With vdW-DF-cx, we obtain for RbFeO6I (P312) a highest spin moment of any atom of 1.692 μ_B.

With LDA, we obtain for Mo3VTe8 (P-6m2) (remark: doubtful: the moment doesn't fit the electron count, so bands are partly filled on this k-mesh) a highest spin moment of any atom of 1.180 μ_B.

Calculations on a two-dimensional crystal of CrSeBr (Pmmn) (2 layers) with rVV10+SOC yield a highest spin moment of any atom of 2.963 μ_B and a largest orbital moment magnitude on any atom of 0.007 μ_B.

Calculations on U2Cu2As3O (P4/nmm) with HSE06 yield a highest spin moment of any atom of 2.019 μ_B.

With HSE06, we obtain for MnSbO4 (P2/c) a highest spin moment of any atom of 3.493 μ_B.

With r2SCAN, we obtain for a (001)-oriented VAlF5 surface (Immm) (3.8 Å film) a highest spin moment of any atom of 2.500 μ_B.

With vdW-DF-C09, we obtain for the (001) surface of Cs2VF4 (I4/mmm) (7.3 Å film) (remark: not the ground state) a highest spin moment of any atom of 2.698 μ_B.

With optB88-vdW, we obtain for Ca2VO3 (C2/m) a highest spin moment of any atom of 2.356 μ_B.